DFT results

ZnCd4S2Se3 (No. 160), +2% biaxial (0001) strain at constant perpendicular cell length by PBEsol => strain energy per atom 7.587 meV/atom, average in-plane normal stress (+ tensile, − compressive) 2.285 GPa
BaPb3O4 (No. 107), -0.75% axial strain in the [100] direction by r2SCAN => strain energy per atom 0.336 meV/atom, uniaxial stress σ (positive in tension) -0.664 GPa